DFT results

According to r2SCAN+rVV10//rev-vdW-DF2, HCOOH(a) → HCO(a) + OH(a) on Rh(111) precovered with 3.0 × 10¹⁴ PF$_3$/cm² (cell cross-section 1.01 nm^2) (remark: the same calculation in rev-vdW-DF2 missed its lab check on clean surfaces' barriers; the barrier may be too high, as the path starts above the reactants' lowest state; any barrier to entering the layer is left out; the slab's lower magnetic state isn't used) has a transition-state energy relative to the gas-phase reactant of -0.51 eV.
At the optB88-vdW//rev-vdW-DF2 level, the reaction Mo(CH2CHCH2)Cp(CO)2* → MoCp(CO)2* + CH2CHCH2* on Mo(321) precovered with 6.6 CO per nm² (1.67 nm² cell) (remark: the same calculation in rev-vdW-DF2 missed its lab check on clean surfaces' barriers; the barrier may be far too high, as the path may not begin at the reactant's lowest pose; any barrier to entering the layer is left out; the saddle is mainly another motion than the bond's breaking) shows a transition-state energy relative to the gas-phase reactant of -2.92 eV.
At the RPBE//rev-vdW-DF2 level, the transfer of one hydrogen atom from CH$_3$CH(CH$_3$)OH* to the surface, leaving CH$_3$C(CH$_3$)OH*, on Ru(0001) initially covered with 1.9 Cp rings/nm² (cell cross-section 1.59 nm^2) (remark: any barrier to entering the layer is left out) shows a transition-state energy relative to the gas-phase reactant of 1.61 eV.
At the rev-vdW-DF2 level, the reaction HCOOH* → COOH* + H* on Ir(111) precovered with 2.9 CH2CHCH2 per nm² (1.03 nm² cell) (remark: this method missed its lab check on clean surfaces' barriers; any barrier to entering the layer is left out) shows a transition-state energy relative to the gas-phase reactant of 0.02 eV.
At the RPBE//rev-vdW-DF2 level, the elementary step SiH$_3$N(CH$_3$)$_2$* → SiH$_2$N(CH$_3$)$_2$* + H* on tetragonal WSi$_2$(112) (Si termination) with CH$_3$ pre-adsorbed at 4.8 per nm² (cell cross-section 1.24 nm^2) (remark: the surface itself rearranges) shows a transition-state energy relative to the gas-phase reactant of 2.54 eV.
According to RPBE//rev-vdW-DF2, the MoSi$_2$(112) surface reaction SiHCl$_3$* → SiHCl$_2$* + Cl* (tetragonal structure, Si-terminated slab, 8.1 at./nm² of preadsorbed Cl) (cell cross-section 1.24 nm^2) (remark: the layer has a lower arrangement that the search missed; the surface itself rearranges; the layer rearranges into a higher form than its reference, and a lower one may exist; may include a further rebuilding of the surface) has a transition-state energy relative to the gas-phase reactant of 4.01 eV.
At the rev-vdW-DF2 level, the reaction Al(C2H5)3* → Al(C2H5)2* + C2H5* on Al-terminated γ-TiAl(110) precovered with 8.8 Cl per nm² (cell cross-section 1.37 nm^2) (remark: this method missed its lab check on clean surfaces' barriers; the surface itself rearranges; counts from the reactant's rearranged layer; the top may be too high, as its layer is in a higher form than the reactant's; the search may have missed a lower arrangement of the layer; may include a further rebuilding of the surface; the layer is metastable; any barrier to entering the layer is left out) shows a transition-state energy relative to the gas-phase reactant of -0.25 eV.
According to RPBE//rev-vdW-DF2, the dissociation of adsorbed SiHCl$_3$ into adsorbed SiCl$_3$ and H on CO-precovered Ni/Si-terminated NiSi(111) (8.6 CO/nm²) (cell cross-section 1.16 nm^2) (remark: the surface itself rearranges) has a transition-state energy relative to the gas-phase reactant of 3.25 eV and a change in apparent activation energy relative to the clean surface, both measured from the gas phase of 2.53 eV.
According to optB88-vdW//rev-vdW-DF2, the reaction Ru(chd)(CO)3* → Ru(CO)3* + chd* on Al-terminated RuAl(100) precovered with 14.9 Al per nm² (1.61 nm² cell, chd: 1,3-cyclohexadiene) (remark: the same calculation in rev-vdW-DF2 missed its lab check on clean surfaces' barriers; the layer is metastable; DFT didn't follow the whole path) has a transition-state energy relative to the gas-phase reactant of -0.88 eV.
According to rev-vdW-DF2, the AlI$_2$–I bond-breaking step AlI$_3$* → AlI$_2$* + I* on Al-terminated Al$_3$Ti(110) with 3.6 CH$_3$CH(CH$_3$)O nm⁻² preadsorbed (cell cross-section 1.4 nm^2) (remark: this method missed its lab check on clean surfaces' barriers; the saddle has no imaginary mode on a rigid slab; the layer rearranges into a higher form than its reference, and a lower one may exist; any barrier to entering the layer is left out) has a transition-state energy relative to the gas-phase reactant of -0.98 eV.
At the optB88-vdW//rev-vdW-DF2 level, the reaction AlCl3* → AlCl2* + Cl* on Al/Rh-terminated RhAl(110) precovered with 11.9 F per nm² (1.01 nm² cell) (remark: the same calculation in rev-vdW-DF2 missed its lab check on clean surfaces' barriers; the surface itself rearranges; counts from the reactant's rearranged layer; may include a further rebuilding of the surface; any barrier to entering the layer is left out) shows a transition-state energy relative to the gas-phase reactant of -1.71 eV.
According to rev-vdW-DF2, the reaction SiH2Cl2* → SiH2Cl* + Cl* on Si-terminated C54-TiSi2(111) precovered with 15.4 F per nm² (1.36 nm² cell) (remark: this method missed its lab check on clean surfaces' barriers; the layer has a lower arrangement that the search missed; the surface itself rearranges; counts from the reactant's rearranged layer; may include a further rebuilding of the surface) has a transition-state energy relative to the gas-phase reactant of 1.24 eV.
At the rev-vdW-DF2 level, the reaction Si3H8* → SiH3SiH2SiH2* + H* on Si-terminated IrSi(011) (axes b < a < c) precovered with 2.5 CH2CHCH2 per nm² (cell cross-section 1.57 nm^2) (remark: this method missed its lab check on clean surfaces' barriers; the saddle has no imaginary mode on a rigid slab; the layer rearranges into a higher form than its reference, and a lower one may exist; any barrier to entering the layer is left out; the saddle is mainly another motion than the bond's breaking) shows a transition-state energy relative to the gas-phase reactant of 0.09 eV.
At the rev-vdW-DF2 level, the elementary step Al(CH$_3$)$_2$Cl* → Al(CH$_3$)Cl* + CH$_3$* on Al$_3$Sc(111) (Al/Sc termination) precovered with 3.0 Cp per nm² (cell cross-section 2.03 nm^2) (remark: this method missed its lab check on clean surfaces' barriers; the surface itself rearranges; may include a further rebuilding of the surface; any barrier to entering the layer is left out) shows a transition-state energy relative to the gas-phase reactant of -0.03 eV.
According to r2SCAN+rVV10//rev-vdW-DF2, the reaction Al(N(CH3)2)2(Cp)* → Al(N(CH3)2)(Cp)* + N(CH3)2* on Al/Cu-terminated θ-CuAl2(101) (remark: the same calculation in rev-vdW-DF2 missed its lab check) has a transition-state energy relative to the gas-phase reactant of -2.20 eV.
According to rev-vdW-DF2, the splitting of surface-bound MoOCl$_4$ into adsorbed MoCl$_4$ and one oxygen adatom on the silicon-terminated (110) face of Mo$_3$Si precovered with 17.7 molybdenum atoms per square nanometer (cell cross-section 1.35 nm^2) (remark: this method missed its lab check on clean surfaces' barriers; the saddle has no imaginary mode on a rigid slab; a reactant or product has no intact minimum) has a transition-state energy relative to the gas-phase reactant of -7.72 eV and a change in apparent activation energy relative to the clean surface, both measured from the gas phase of -4.70 eV.